Computed values

r²SCAN predicts that KAsSeO₆ in No. 149 has a calculated bandgap of 3.59 eV. HSE gives C₁₈H₉N₅ in No. 2 a calculated bandgap of 2.22 eV. HSE predicts that Ag₇FeF₁₂ (silver iron fluoride) in No. 148 has a calculated bandgap of 0.00 eV. HSE predicts that Tl3PaF8 in Pm-3m has a calculated bandgap of 4.42 eV. r²SCAN predicts that K₂MgPb intermetallic in No. 63 has a calculated bandgap of 0.09 eV. HSE predicts that Ce₄CIBr₄ in No. 12 has a calculated bandgap of 0.00 eV. HSE gives Na2Pb3S4 in C2/m a calculated bandgap of 2.03 eV. r²SCAN+rVV10 predicts that UOI in No. 12 has a calculated bandgap of 0.85 eV. r²SCAN gives LaScIn₂ intermetallic in No. 225 a calculated bandgap of 0.00 eV. r²SCAN predicts that Fe₅GaAl₂ intermetallic in No. 139 has a calculated bandgap of 0.00 eV. HSE predicts that Ba₂CdO₂Br₂ in No. 12 has a calculated bandgap of 4.76 eV. HSE predicts that Cs₃K₂PuF₉ (cesium potassium plutonium fluoride) in No. 164 has a calculated bandgap of 3.98 eV. HSE gives Th3As2N2 in C2/m a calculated bandgap of 0.95 eV. r²SCAN gives EuLuGe4N7 in P63mc a calculated bandgap of 0.00 eV. HSE predicts that CuAuTe2 in C2/m has a calculated bandgap of 0.00 eV. HSE gives C₄H₁₂N₁₄O₂ in No. 14 a calculated bandgap of 4.44 eV. HSE predicts that BaSc₂Se₄ (barium scandium selenide) in No. 63 has a calculated bandgap of 1.34 eV. r²SCAN+U predicts that AuV₂O₆ (gold vanadium oxide) in No. 15 has a calculated bandgap of 0.37 eV. HSE predicts that InBF₄ in No. 31 has a calculated bandgap of 5.36 eV. r²SCAN gives Y₄GePSe₂ in No. 10 a calculated bandgap of 0.00 eV. r²SCAN+U gives Ba₂YCu₂CoO₇ in No. 47 a calculated bandgap of 0.09 eV. HSE predicts that C₁₂H₁₆CoN₂O₆ in No. 15 has a calculated bandgap of 4.09 eV. HSE gives Ca3AsBr3 in Pm-3m a calculated bandgap of 2.49 eV. HSE gives Ba2P2Se6 in R-3 a calculated bandgap of 2.09 eV. r²SCAN+U gives CeAl(BO3)2 in R-3 a calculated bandgap of 2.03 eV. HSE gives LiSc₅S₈ (lithium scandium sulfide) in No. 216 a calculated bandgap of 2.77 eV. HSE gives C₁₃H₁₄N₆O₆ in No. 2 a calculated bandgap of 4.12 eV. HSE predicts that KYbBi intermetallic in No. 129 has a calculated bandgap of 1.24 eV. HSE gives Rb₂Pb₂USe₆ (rubidium lead uranium selenide) in No. 12 a calculated bandgap of 1.71 eV. HSE gives NaPbMnO₄ (sodium lead manganese oxide) in No. 74 a calculated bandgap of 1.83 eV. HSE gives Sr₁₁P₁₀ (strontium phosphide) in No. 139 a calculated bandgap of 0.00 eV. HSE predicts that BaZn₂(SeO₃)₂Cl₂ in No. 166 has a calculated bandgap of 5.70 eV.